Crystal & Method & Remark & Activation barrier from the adsorbed reactant [eV] \\
\hline
loss of F from Al(CH3CH(CH2)CH3)3F* to form Al(CH3CH(CH2)CH3)3* + F* on the RhAl(110) facet with a mixed aluminum–rhodium top layer & r2SCAN+rVV10//rev-vdW-DF2 & the same calculation in rev-vdW-DF2 missed its lab check & 1.16 \\
the reaction cyclo[CH(CH2CH3)CH2CH2CH2CH2]* → cyclo[C(CH2CH3)CH2CH2CH2CH2]* + H* on Ru(0001) & RPBE//rev-vdW-DF2 & the reactant is unbound in this method, so this means little & 1.33 \\